First-principles data

DFT-r2SCAN predicts that pretulite (ScPO$_4$) has an ε$_s$ of 11.0. r2SCAN+rVV10 predicts that NaLiZnBr4 (Pc) has an ε$_s$ of 4.6.